Simulation summary

crystal  system  method  remark  result
interstitial H in amorphous InGaZnO4 (cooled at 3 K/ps)  168-atom sample no. 6  HISS  a learned potential made the glass; the activation energy is too high, to judge by measurements  percolation barrier for migration, referenced to the deepest site, charge +1 1.63 eV
interstitial H in a non-crystalline In-Ga-Sn mixed oxide (In:Ga:Sn = 4:1:1 by moles of metal)  mean of the samples  HSE06 (relaxed in HSE06)  a learned potential made the glass; the activation energy is too high, to judge by measurements on In-Ga-Zn oxides  percolation barrier for migration, referenced to the deepest site, charge +1 1.42 eV
H interstitial in amorphous In-Ge-O (In:Ge = 5:1)  mean of the samples  HISS  a learned potential made the glass; the activation energy is too high, to judge by measurements on In-Ga-Zn oxides  percolation barrier for migration, referenced to the deepest site, charge +1 1.27 eV
O-site vacancy in amorphous quaternary In–Ga–Zn–O, In:Ga:Zn = 5:1:3  N = 168 atoms, sample 2  HSE06 (relaxed in HSE06)  a learned potential made the glass; not checked against measurements; corrected for the glass's own relaxation  percolation barrier for migration, referenced to the deepest site, charge +2 1.55 eV
H interstitial in amorphous In-Si-O (In:Si = 5:1)  N = 155 atoms, sample 6  HSE06 (relaxed in HSE06)  a learned potential made the glass; the activation energy is too high, to judge by measurements on In-Ga-Zn oxides  percolation barrier for migration, referenced to the deepest site, charge +1 1.71 eV
interstitial H in amorphous In-W oxide (In:W = 14:1)  156-atom sample no. 6  HSE06 (relaxed in HSE06)  a learned potential made the glass; the activation energy is too high, to judge by measurements on In-Ga-Zn oxides; the highest saddle's energy is only estimated  percolation barrier for migration, referenced to the deepest site, charge +1 1.50 eV
interstitial H in a non-crystalline In-Sn-Zn mixed oxide (In:Sn:Zn = 3:1:2 by moles of metal)  N = 145 atoms, sample 5  hybrid DFT (HSE06)  a learned potential made the glass; the activation energy is too high, to judge by measurements on In-Ga-Zn oxides  percolation barrier for migration, referenced to the deepest site, charge +1 1.26 eV